DFT results

rVV10 run on Ta5V3N8 (Amm2) (remark: doubtful: it includes the strain energy of another functional's geometry) finished: formation enthalpy = -1.06 eV per atom
r2SCAN meta-GGA run on Au2Cs3I (C2/c) (remark: doubtful) finished: hole eff. mass (directional harmonic avg.) = 1.409 m₀
MACE-MPA-0 (machine-learned potential) run on GaNiPdAu (Pmmm) finished: formation enthalpy = -0.28 eV per atom
PET-OMat-S (machine-learned potential) run on Zn2NiCoSc2 (Pmma) finished: formation enthalpy = -0.37 eV per atom
HISS run on PtSn2S6 (C2/m), under 6 GPa pressure finished: electron band mass = 0.36 m₀
HSE06 hybrid DFT run on InSmTeSe (R3m) finished: magnetization M = 1.43 Bohr magnetons per atom
GW (G0W0@HSE06) run on CdPb3Se4 (Amm2) finished: energy at which optical absorption first reaches 10 per micrometre = 1.991 eV, reflectivity at 589 nm = 44.65 %, index of refraction n for 589 nm light = 4.913, index of refraction n for 193 nm light = 1.109, extinction coefficient k at 193 nm = 1.917
DFT (PBEsol) run on ZnPb4S2Se3 (R-3m) finished: cell volume per atom = 25.1 A^3/atom
DFT-LDA run on Rb2SBr4 (I4/mmm), strained +3% in shear between [100] and [001] finished: electron band mass = 0.70 m₀
PET-OMat-S (machine-learned potential) run on Ni2Co4TaTi (Pmm2) finished: formation enthalpy = -0.31 eV per atom
evGW0@r2SCAN run on GaNaCl3Br (Cm), [010] axis strained uniaxially by -1.2% finished: calculated band gap E_g = 7.42 eV
HSE12s+SOC run on PbRu2La2Si (P4mm) finished: DOS within ~0.2 eV of E_F = 0.696 states/eV per atom
MACE-MPA-0 (machine-learned potential) run on NiCo5Se8 (F-43m) finished: lowest ω_opt(Γ) (< 0 if imaginary) = 92.13 1/cm
vdW-DF-cx run on AlGa4In2As7 (R3m) (remark: doubtful: the gap is so narrow that the bands may be crossed or inverted) finished: calculated band gap E_g = 0.06 eV
DFT-LDA run on rock-salt cadmium(II) telluride (Fm-3m), uniaxially strained by +1.6% along [001], zero transverse strain finished: calculated band gap E_g = 0.00 eV [measured: unstrained CdTe (phase not stated): band gap 1.44 eV (298 K, one of two phases listed, phase not identified)]
DFT (PBEsol) run on K5HCl4 (R-3m) (remark: without LO-TO splitting) finished: highest-frequency Γ mode without LO–TO splitting = 647 1/cm